DFT results

At the ωB97M-V//r2SCAN+rVV10 level, the reaction O-Hf(C5H5)(NMe2)2* + MeOH → O-Hf(C5H5)(NMe2)(OMe)* + HNMe2 (co-reactant's ligand exchange; following O-H* + HfCp(NMe2)3 → O-Hf(C5H5)(NMe2)2* + HNMe2; the grafted Hf is bonded to one O of the surface) on α-cristobalite SiO2(101) with 4.9 single Si-OH groups per nm² (slab model with a 1.63 nm² lateral cell) (remark: not checked against measurements) shows an adsorption energy before reaction (negative if bound) of -0.78 eV, a reaction energy after desorption of the gaseous product, relative to the separated reactants of -0.55 eV, a reaction energy at the most stable site found, from separated reactants to separated products of -0.77 eV, an E(adsorbed products) − E(separated reactants), before desorption of -0.78 eV and a product desorption energy of 0.23 eV. At the r2SCAN+rVV10 level, the etch step (*Si)2(*SiH)SiH + NF2(g) → (*Si)2(*SiH)Si• + NHF2(g) (NF2• taking H) on Si(100)-(2×1), with one H on each dimer atom (1.18 nm² cell) (remark: not checked against measurements) shows a reactant adsorption energy (negative if bound) of -0.15 eV, a relative energy of the separated products (separated reactants = 0) of 0.26 eV, a reaction energy ΔEr (free reactants to adsorbed products, desorption excluded) of 0.00 eV and a desorption energy of the gas-phase product of 0.26 eV. According to HSE06-D3(BJ)//r2SCAN+rVV10, the reaction SiHCl3(g) → SiHCl2* + Cl* (dissociative adsorption; SiHCl2 goes to the Ge atom and Cl to the Si atom) at neighbouring atoms of two dimers in one row (bare Si and bare Ge) on otherwise H-covered Si(001)-2×1 (2.36 nm² cell) (remark: not checked against measurements) has an adsorption energy before reaction (negative if bound) of -0.59 eV and an energy of reaction, from isolated reactants to product of -2.55 eV.